Simulation summary

Crystal & Symmetry & Case & Functional & Result & measured \\
\hline
ordered In0.75Al0.25As & Pmm2 & - & MS0 & mean atomic volume 27.0 A^3/atom & - \\
Ba2ZnO2Cl2 & C2/m & - & SevenNet-l3i5 (machine-learned potential) & mean atomic volume 24.6 A^3/atom & - \\
indium(III) arsenate & C222_1 & - & DFT-r2SCAN & E_form -1.48 eV/atom & InAsO4 (phase not stated): formation enthalpy -233.8 kcal/mol (298 K) \\
BSiPN4 & R3 & biaxial ε∥ = +4.5%, (10-10) plane & DFT-PBEsol & total (electronic + ionic) dielectric constant 7.0 & - \\